Calculations on FeGe2 [I4/mcm] (+2% uniaxial strain along [100]) with PBEsol (remark: doubtful: the average over energy may be far from the value at the Fermi level itself, and can even change the other way) yield a density of states within about 0.2 eV of the Fermi level of 0.480 states/eV per atom. Calculations on Pb1 Pd5 Sn1 [#123] with MS1 yield a density of states within about 0.2 eV of the Fermi level of 0.235 states/eV per atom. Calculations on Ag1 Cu1 Ir4 [#38] with PBEsol yield a density of states within about 0.2 eV of the Fermi level of 1.228 states/eV per atom, a shear modulus (Hill average) of 96.06 GPa, a Young's modulus (Hill average) of 258.6 GPa, a Poisson's ratio (Hill average) of 0.346, a longitudinal speed of sound in a polycrystal of 4.696 km/s and a transverse speed of sound in a polycrystal of 2.280 km/s. Calculations on Au2 Mn1 Pt1 [#123] with PBEsol+SOC (remark: not the ground state) yield a density of states within about 0.2 eV of the Fermi level of 0.255 states/eV per atom, a largest spin moment on one atom of 4.052 μB and a largest orbital moment on one atom, in size of 0.037 μB. With r2SCAN, we obtain for B4 Fe2 Mo1 [#71] (-1% biaxial strain in the (001) plane) a density of states within about 0.2 eV of the Fermi level of 0.433 states/eV per atom, a spin polarisation near the Fermi level of -35.05 %, a largest spin moment on one atom of 1.344 μB, an energy relative to the unstrained cell of 3.273 meV/atom and a mean in-plane stress, positive in tension of -6.353 GPa. Calculations on AuNi2InSn4 [P-3m1] (-1% biaxial strain in the (11-20) plane) with optB88-vdW yield a density of states within about 0.2 eV of the Fermi level of 0.417 states/eV per atom. With LDA, we obtain for manganese monoselenide (MnSe) [#194] (remark: not the ground state) a density of states within about 0.2 eV of the Fermi level of 0.953 states/eV per atom, a mean Fermi velocity of 2.622 10⁵ m/s, a spin polarisation near the Fermi level of -44.68 %, a largest spin moment on one atom of 2.733 μB, a shear modulus (Hill average) of 37.05 GPa and a Young's modulus (Hill average) of 90.98 GPa. Calculations on In3 Pd4 Sb1 [#65] with r2SCAN (remark: doubtful) yield a density of states within about 0.2 eV of the Fermi level of 0.437 states/eV per atom. With PBEsol, we obtain for Ge1 Hf1 Ti1 [#189] (+1% uniaxial strain along [11-20]) a density of states within about 0.2 eV of the Fermi level of 0.496 states/eV per atom, an energy relative to the unstrained cell of 1.015 meV/atom and a uniaxial stress, positive in tension of 2.031 GPa. With HSE06, we obtain for tetramanganese nitride (Mn₄N) [#221] (+0.8% uniaxial strain along [111]) a density of states within about 0.2 eV of the Fermi level of 0.517 states/eV per atom, a spin polarisation near the Fermi level of -81.37 % and a largest spin moment on one atom of 4.181 μB. Experiment gives unstrained Mn4N (perovskite type, Pm-3m) an ordered moment of 0.9 μB (for Mn, Mn(f) site, antiparallel to Mn(e)). Calculations on Au3 Mg1 Mn1 [#11] (on the lattice of MnAu3Al) with HISS yield a density of states within about 0.2 eV of the Fermi level of 0.246 states/eV per atom, a spin polarisation near the Fermi level of -6.22 % and a largest spin moment on one atom of 4.516 μB. With mBEEF, we obtain for Ge1 Hf3 Si2 Zr3 [#189] (+1% biaxial strain in the (11-20) plane) a density of states within about 0.2 eV of the Fermi level of 0.571 states/eV per atom. With PBEsol, we obtain for Au2 Ni1 Sn1 [#160] a density of states within about 0.2 eV of the Fermi level of 0.545 states/eV per atom and a mean Fermi velocity of 6.223 10⁵ m/s. Calculations on Se4 Sn3 [#12] with r2SCAN+D3(BJ) yield a density of states within about 0.2 eV of the Fermi level of 0.383 states/eV per atom. Calculations on V4 W1 [#166] with WC yield a density of states within about 0.2 eV of the Fermi level of 1.441 states/eV per atom. With LDA, we obtain for Ca1 Fe1 O6 Sc2 [#148] a density of states within about 0.2 eV of the Fermi level of 0.604 states/eV per atom, a spin polarisation near the Fermi level of -100 % and a largest spin moment on one atom of 1.725 μB.